DFT-r2SCAN gives NbW3C2N2 in Pmm2 an average DOS within approximately ±0.2 eV of the Fermi level of 0.218 states/eV per atom.

DFT (LDA) predicts that MnTiO4 in Cmmm (remark: not the ground state; doubtful) has an average DOS within approximately ±0.2 eV of the Fermi level of 0.076 states/eV per atom and a DOS spin polarization near E$_{F}$ of 41.58 %.

DFT-PBE predicts that Al1 Cu2 Pt2 in I4/mmm (at the lattice parameters of Co$_{2}$Cu$_{2}$Al) has an average DOS within approximately ±0.2 eV of the Fermi level of 0.238 states/eV per atom.

DFT-PBEsol predicts that B2 CoAl in Pm-3m has an average DOS within approximately ±0.2 eV of the Fermi level of 0.425 states/eV per atom, a ⟨v$_{F}$⟩ of 3.175 10⁵ m/s, a Voigt–Reuss–Hill shear modulus of 117.6 GPa, a Hill-averaged Young's modulus of 293.7 GPa, a C$_{11}$ of 300.9 GPa and a C$_{12}$ of 142.2 GPa. Experimentally, it has a Young's modulus of 294 GPa (B2).